Simulation summary

crystal; space group; system; method; remark; result
Pt_6/NiAl(110) (clean surface); -; best structure from the search, no reaction with the substrate; RPBE; "the same calculation in r2SCAN+rVV10 missed its lab check; a larger cell may hold a lower, longer shape"; "energy gain per atom on clustering of isolated adatoms (positive if clustering is favourable) 0.15 eV; ΔE per atom relative to bulk metal -0.05 eV; per-atom atomization energy of the supported cluster, to free atoms and the bare surface 4.88 eV; fragmentation energy into adsorbed clusters of 4 and 2 atoms 0.22 eV; fragmentation energy into adsorbed clusters of 3 and 3 atoms 0.30 eV"
germanium (100) surface in the 2×1 reconstruction with one bromine atom at each end of every dimer; -; "etch step (*Ge)2GeBr2 + HCl(g) → (*Ge)GeBr2Cl + *GeH (HCl breaking the Ge-Ge back bond; once the site has reacted with 1 Br2), 1.28 nm² slab model"; r2SCAN+rVV10; "not checked against measurements; includes the strain of a crowded layer; one ligand starts as a bridge to another atom; other bonds change too"; product energy relative to the separated reactants -0.28 eV
reaction of the HF₂⁻ anion with Sn(OH)₂F–OSn(OH)₃ (model compound for SnO₂) that cleaves the Sn–O linkage in water; -; plus 3 explicit H2O, etchant conc. 1 M, route beginning with attachment of the incoming group to the metal; PBE0-D3(BJ)/SMD//B3LYP-D4; "this method missed its lab check; includes the metal's uptake of water; the metal may hold too few waters; forms with a further bridge, which can be much lower, were left out"; relative Gibbs energy of the post-reaction complex (25 °C, separated reactants as zero) -130.7 kJ mol⁻¹
gas-phase OA reaction Ir(hfac)(CO)₂ + SiH₄ ⟶ IrH(SiH₃)(hfac)(CO)₂; -; hfac: hexafluoroacetylacetonate; PW6B95-D3(BJ)//ωB97X-D3(BJ); the same calculation in ωB97M-V missed its lab check on activation energies; enthalpy of activation at 298 K (singlet pathway, from separated reactants) 54.3 kJ mol⁻¹
As dangling bond (backed by one As, one Ga and one In) with added SH near the interface of Al₂O₃ on As-terminated In₀.₅Ga₀.₅As(001); -; 0.9 Å into the In₀.₅Ga₀.₅As from its upper (001) interface with Al₂O₃, arsenic-terminated (interface 1); HSE06 hybrid DFT; "one site in one model; the site was built around H, so may be tight; a lower structure may be missing; the passivant also bonds to other atoms; not checked against measurements"; "passivation reaction energy (negative if exothermic) exchanging atoms with orthorhombic S8 and H2 molecules (Fermi level at mid-gap of In0.5Ga0.5As) -0.69 eV; energy of passivation by H₂S with release of 1/2 H₂ (exothermic if negative), Fermi level at mid-gap of In₀.₅Ga₀.₅As -0.26 eV"
decomposition of surface-bound CH₂CHCH to surface-bound CH₂CCH and hydrogen adatom on Rh(100); -; -; rev-vdW-DF2; not checked against measurements; reaction energy with each species adsorbed separately -0.34 eV
amorphous In-Ga-Zn oxide (In:Ga:Zn = 5:1:6); -; "In atom (with a share of the trapped electrons; neighbours O at 2.09, 2.10 and 2.17 Å; nearest metal Zn at 2.82 Å; 4.02 Å from the defect) at interstitial H (charge -1; as a hydroxyl; nearest metals Zn at 2.2 Å, Zn at 2.4 Å, In at 2.5 Å, Zn at 2.7 Å and In at 2.7 Å)"; HSE06 on r2SCAN geometries; "such values missed their lab check, which had only other elements; a learned potential made the glass; it may ionize in a larger cell; metals trap two of the electrons, and in HSE06 such forms are almost never as stable as charge +1"; "¹¹⁵In quadrupolar coupling constant C_Q -348 MHz; asymmetry parameter η of the electric field gradient tensor 0.52"
the reaction SiH3N(CH3)2* → SiH2N(CH3)2* + H* on Ni/Si-terminated NiSi(111) precovered with 1.9 dmap per nm²; -; 1.54 nm² cell, dmap: 1-dimethylamino-2-propoxide; harmonic transition-state theory on r2SCAN+rVV10//rev-vdW-DF2; "the same calculation in rev-vdW-DF2 missed its lab check on clean surfaces' barriers; the layer has a lower arrangement that the search missed; any barrier to entering the layer is left out; may be too fast, as any rise to the separated fragments isn't counted"; log10 of the reactive sticking coefficient at 300 °C, neglecting site blocking by the layer 0.0
α-As₂Te₃; C2/m; Mn interstitial; r2SCAN+rVV10 with HSE06 band edges; "a lower state may be missing; spin-orbit coupling matters here, and is left out; less sure for a partly filled d or f shell; this method missed its lab check"; "ε(2+/0) − Ev 0.61 eV; Ec − ε(2+/0) 0.15 eV"
Hf-doped InP (F-43m, 6.1×10²⁰ cm⁻³, 3.12% of In sites substituted); -; neutral dopants in a periodic supercell, lattice constants fixed at the undoped r2SCAN+rVV10 values, without SOC; TASK on r2SCAN geometries; the same calculation in HSE06 missed its lab check; theoretical Δ(EC − EV) on doping for the host-like band edges 0.142 eV
a-InZnO (In:Zn = 1:3); -; "O atom (bonded to 2 In and 3 Zn; to 2 In and 2 Zn without the defect; 3.81 Å from the defect) at an O vacancy with one H 2.1 Å away (charge -1; as H on metal; the missing O was bonded to 2 In and 2 Zn; the metals nearest to the vacant site are Zn at 1.7 Å, In at 2.0 Å, Zn at 2.3 Å, In at 2.6 Å and Zn at 2.6 Å)"; LAK on r2SCAN geometries; "such values missed their lab check; a learned potential made the glass; it may ionize in a larger cell; metals trap two of the electrons, and in HSE06 such forms are almost never as stable as charge +1"; oxygen-17 quadrupolar coupling C_Q -1.64 MHz
XeF2 adsorbed on bare GaAs(110); -; coverage 0.74 per nm², reacted: split into Xe (unbound), F (on Ga) and F (on As), 2 Xe-F bonds opened; r2SCAN+rVV10; -; "shortest bond from adsorbate F to surface Ga 1.78 Å; shortest bond from adsorbate F to surface As 1.77 Å"
H₂ adsorbed on Si-terminated CoSi₂(111) precovered with 9.9 Cl per nm²; -; lateral cell area: 1.12 nm²; rev-vdW-DF2; "this method missed its lab check on clean surfaces; the surface itself rearranges; the layer rearranges into a lower form than its reference; may include a further rebuilding of the surface"; "Ead (negative = bound) -0.05 eV; adsorption energy relative to that on the clean surface (positive = destabilized) 0.00 eV"
TiSi₂; Cmcm; Cl interstitial, in equilibrium with HCl and H₂ at 1 bar each, compound phases excluded; r2SCAN meta-GGA; not checked against measurements; "log₁₀ ceq (dissolved Cl atoms per host atom, T = 100 °C) -99.9; log₁₀ ceq (dissolved Cl atoms per host atom, T = 400 °C) -57.9; log₁₀ ceq (dissolved Cl atoms per host atom, T = 800 °C) -38.4"
alpha-quartz SiO₂; -; N replacing O neighboring the Li interstitial, charge +1, spin 1/2, about C1 symmetry, nucleus: O with 2 Si at 1.60 to 1.62 Å, 2.67 Å from the atom with the most spin; PBEsol on HSE06 geometries; -; "¹⁷O isotropic hyperfine coupling constant -0.78 MHz; axial component of the ¹⁷O hyperfine tensor, (A∥ − A_iso)/2 -7.76 MHz; oxygen-17 quadrupole coupling constant (QCC) -4.91 MHz; spin-up minus spin-down electron count in the atom's Voronoi cell 0.044 electrons"
trigonal Te; P3121; interstitial Co, in the growth that favours it most, with chemical potentials relative to the elements of -0.62 eV for Co; r2SCAN+rVV10 with HSE06 band edges; "an unsure finite-size correction; a lower state may be missing; not checked against measurements"; "defect formation energy at the valence band maximum (q = +1) 1.11 eV; defect formation energy at the valence band maximum (q = 0) 1.66 eV; defect formation energy at the valence band maximum (q = -1) 2.34 eV; defect formation enthalpy with the Fermi energy at midgap 1.42 eV"